Simulation summary

SrMgIn₂Al (I4̄m2)
functional: PET-OMAD-S (machine-learned potential)
remark: without LO-TO splitting
highest Γ-point phonon frequency: 231 1/cm

Sc₂TaNbGe₂ (P4̄m2)
functional: MVS
calculated electronic band gap: 0.00 eV